formula, space group, method, result
CaAu₂Ga, P6₃/mmc, r2SCAN, field gradient Vzz (Au) 3.11 ×10²¹ V/m²; field gradient's asymmetry (Au) 0.00
CsCuHgCl4, P21/m, r2SCAN+rVV10, field gradient Vzz (Hg) -33.6 ×10²¹ V/m²; field gradient's asymmetry (Hg) 0.02; quadrupole coupling size (Hg) 314 MHz; highest NQR line (Hg) 157 MHz
Ca₂PtZn₃Ge₄, P4̄m2, r2SCAN, field gradient Vzz (Pt) -5.25 ×10²¹ V/m²; field gradient's asymmetry (Pt) 0.00
SnSb₆Te₁₀, R3̄m, r2SCAN+rVV10, field gradient Vzz (Sn) 0.41 ×10²¹ V/m²